DFT results

rev-vdW-DF2//r²SCAN+rVV10 run on Br/W(110) with 4.7 Br atoms nm⁻² adsorbed on the originally clean surface, removal of one surface atom as W(g), 0.85 nm² supercell (remark: not checked against measurements; an upper bound) finished: removal energy of the most easily removed site found, with surface species providing any ligands = 9.93 eV
rev-vdW-DF2//r²SCAN+rVV10 run on AlN(10-10) slab with 9.7 HCl per nm² adsorbed on its originally bare surface, removal of one surface atom as NH3(g), 0.93 nm² supercell (remark: not checked against measurements; a rebuilt layer, which a real surface needn't reach; an upper bound) finished: removal energy of the most easily removed site found, with surface species providing any ligands = 4.40 eV
HSE06//r²SCAN+rVV10 run on Si(111)-(2×2) adatom/rest-atom model + 7.8 HBr/nm² (adsorbed on the bare surface), removal of one surface atom as SiBr3(g), 1.53 nm² supercell (remark: not checked against measurements; a rebuilt layer, which a real surface needn't reach; an upper bound) finished: removal energy of the most easily removed site found, with surface species providing any ligands = 1.80 eV
r²SCAN+rVV10 run on Ge(100)-(2×1), with one Cl on each dimer atom, after adsorbing 1.6 O per nm², removal of one surface atom as GeO(g), 1.28 nm² cell (remark: not checked against measurements; a rebuilt layer, which a real surface needn't reach; an upper bound) finished: removal energy of the most easily removed site found, with surface species providing any ligands = 3.84 eV